Calculated properties

When a (011)-oriented surface of Cu1 La1 S2 in P2_1/c (terminated by Cu over S, from the bulk band edges) is calculated with HSE, the electron affinity χ is 3.12 eV.

We ran HSE on a (100)-oriented surface of Al2 Fe2 Ir1 Rh1 Ti2 in P-4m2 (terminated by TiFeIrAl over TiFeRhAl, from the bulk band edges) and found that its electron affinity χ is 3.48 eV.

We ran HSE on a (102)-oriented surface of As1 F1 Sr1 Zn1 in P4/nmm (terminated by ZnF over As, from the bulk band edges) and found that its electron affinity χ is 2.41 eV.

When a (001)-oriented surface of holmium orthoferrite perovskite (terminated by O over 2 O and Ho, from the bulk band edges) is calculated with r²SCAN+U (remark: 4f levels left out), the electron affinity χ is 2.79 eV.

When a (101)-oriented surface of tetragonal CsAuI3 perovskite in I4/mmm (terminated by half a layer of Cs over 2 I, from the bulk band edges) is calculated with HSE, the electron affinity χ is 5.19 eV.

When a (011)-oriented surface of rubidium dihydrogen phosphite in P2_1/c (terminated by H over H and O, from the bulk band edges) is calculated with HSE, the electron affinity χ is -0.53 eV.

We ran r²SCAN+rVV10 on a (010)-oriented surface of C3H6MnN4O4 in Pca2_1 (terminated by N over N and N, from the bulk band edges) and found that its electron affinity χ is 3.44 eV.

When the (0001) surface of NiPtO3 in R-3 (ending in Ni over 3 O, from the bulk band edges) is calculated with HSE, the electron affinity χ is 2.78 eV.

When a (001)-oriented surface of ditellurium pentoxide in P2_1 (terminated by O over Te, from the bulk band edges) is calculated with r²SCAN, the electron affinity χ is 5.24 eV.

We ran r²SCAN+rVV10 on the (100) surface of Ca4GeSe5 in I4 (ending in CaSe over CaSe and CaSe, from the bulk band edges) and found that its electron affinity χ is 2.20 eV.

We ran HSE on a (011)-oriented surface of Au2 S4 Sn1 Sr1 in I222 (terminated by half a layer of Sr over S, from the bulk band edges) and found that its electron affinity χ is 3.17 eV.

We ran HSE on a (112)-oriented surface of O8 Pb1 Zr3 in I-42m (terminated by 2 O over O, from the bulk band edges) and found that its electron affinity χ is 4.23 eV.

When a (001)-oriented surface of O8 Ta2 Zn3 in C2/c (terminated by half a layer of Zn over 2 O, from the bulk band edges) is calculated with HSE, the electron affinity χ is 2.42 eV.

We ran HSE on the (001) surface of β-CdP2 in P43212 (ending in Cd over P, from the bulk band edges) and found that its electron affinity χ is 2.87 eV.

When the (110) surface of AgPtGaO4 in Imma (ending in half a plane of Ag over 2 O, from the bulk band edges) is calculated with HSE, the electron affinity χ is 3.84 eV.

We ran HSE on a (100)-oriented surface of calcium tantalum oxynitride in Pmc2_1 (terminated by half a layer of CaO over O, from the bulk band edges) and found that its electron affinity χ is 2.35 eV.

When a (10-1)-oriented surface of cryolite-type sodium aluminum hexahydride (terminated by H over H, H and Na3Al, from the bulk band edges) is calculated with r²SCAN, the electron affinity χ is 1.84 eV.

We ran r²SCAN+rVV10 on a (20-1)-oriented surface of C14H16Ag2F6N6O8S2 in C2/m (terminated by F over C, 2 F, 2 O, S, 2 H, OH, O, H, 2 H, CH2 and 3 C, from the bulk band edges) and found that its electron affinity χ is 4.21 eV.

We ran r²SCAN+rVV10 on the (100) surface of Ba2MgAs2 in Cmc21 (ending in Ba2MgAs2 over Ba2MgAs2, from the bulk band edges) and found that its electron affinity χ is 2.43 eV.

When the (10-1) surface of CuIrF6 in P-1 (ending in half a plane of F over 2 F, CuIr, 2 F, 2 F, 2 F, CuIr, 2 F, 2 F, 2 F, CuIr, 2 F and 2 F, from the bulk band edges) is calculated with HSE, the electron affinity χ is 6.51 eV.

When the (121) surface of MgAlBO4 in Pnma (ending in half a plane of O over 3 O, from the bulk band edges) is calculated with r²SCAN, the electron affinity χ is 1.06 eV.

We ran HSE on a (001)-oriented surface of Cu1 O7 V2 Zn1 in C2 (terminated by Zn over O, from the bulk band edges) and found that its electron affinity χ is 4.12 eV.

When a (100)-oriented surface of Ca2 O4 Ti1 in I4/mmm (terminated by Ca2 O4 Ti1 over Ca2 O4 Ti1, from the bulk band edges) is calculated with HSE, the electron affinity χ is 2.26 eV.

We ran HSE on a (110)-oriented surface of Ge1 Li2 S4 Sr1 in I-42m (terminated by half a layer of Li over S, from the bulk band edges) and found that its electron affinity χ is 2.67 eV.

When the (10-11) surface of CdI2-type GeI2 in P-3m1 (ending in I over Ge, from the bulk band edges) is calculated with HSE, the electron affinity χ is 3.71 eV.

When a (10-11)-oriented surface of O6 Pd1 Sr4 in R-3c (terminated by Sr over O, from the bulk band edges) is calculated with HSE, the electron affinity χ is 1.78 eV.

We ran HSE on the (001) surface of PtGeSeS2 in C2/m (ending in S over Ge, from the bulk band edges) and found that its electron affinity χ is 4.50 eV.

When the (110) surface of ScRhTe in F-43m (ending in ScRhTe over ScRhTe, from the bulk band edges) is calculated with r²SCAN, the electron affinity χ is 2.76 eV.

We ran HSE on a (11-1)-oriented surface of Ba3 I2 S4 in C2/c (terminated by I over S, from the bulk band edges) and found that its electron affinity χ is 2.05 eV.

When a (10-1)-oriented surface of Ag1 Bi3 O6 in P2/m (terminated by half a layer of Bi over 2 O, from the bulk band edges) is calculated with r²SCAN, the electron affinity χ is 4.70 eV.

When the (10-10) surface of GaAlN2 in P3m1 (ending in AlN over GaN, from the bulk band edges) is calculated with r²SCAN, the electron affinity χ is 2.63 eV.

We ran HSE on the (011) surface of Ba2ZrF8 in Pnma (ending in F over Ba, F, F and 2 F, from the bulk band edges) and found that its electron affinity χ is 0.25 eV.